Calculated properties

With r2SCAN+rVV10, we obtain for a surface Si atom (bonded to O and 2 C, and to O of the adsorbate; 1.5 Å below the adsorbate-free surface's top heavy atom) beside reacted 2,2,6,6-tetramethyl-3,5-heptanedione (enol) (turned into C12H23O2 (with CH3 from the slab, on Si)) on a-SiO$_{2}$ capped with 2.1 trimethylsiloxy and 2.1 OH groups per nm² (surface coverage 0.69 nm⁻²) (remark: one small patch, and a learned potential made the glass; the surface is metastable, as it has a lower form; other products may be lower) an internuclear distance of the silicon-oxygen bond of 1.65 Å, a shortest Si–C bond length of 1.85 Å, a length of the longest silicon–carbon bond of 1.86 Å and an interatomic distance of the Si-O bond (substrate to adsorbate) of 1.65 Å.
With r2SCAN+rVV10, we obtain for a surface Si atom (bonded to O and 2 Ge, and to O of the adsorbate; 1.2 Å below the adsorbate-free surface's top heavy atom) beside adsorbed atomic O on Si$_{0.5}$Ge$_{0.5}$(100) surface with OH bound to the Si atom and H to the Ge atom of each dimer, on alternating sides of the row (surface coverage 0.82 nm⁻²) (remark: one random arrangement of the alloy; a bond of the surface opens) an internuclear distance of the silicon-oxygen bond of 1.64 Å, a shortest Si–Ge bond length of 2.37 Å, a length of the longest silicon–germanium bond of 2.44 Å and an interatomic distance of the Si-O bond (substrate to adsorbate) of 1.63 Å.